DFT results

When MnS (I4/mmm, #139) is calculated with PBEsol, the magnetization M is 2.07 Bohr magnetons per atom.

We ran PBEsol on AgCo (P-6m2, #187) and found that its magnetization M is 0.85 Bohr magnetons per atom.